DFT-PBEsol run on InTlS2 (space group I4/mcm, tetragonal) finished: D_calc = 6.317 g/cc, ⟨d_NN⟩ = 2.641 Å, cell parameter a = 7.859 Å, lattice parameter c = 6.526 Å, average distance from the Tl site to its 4 nearest neighbors = 2.556 Å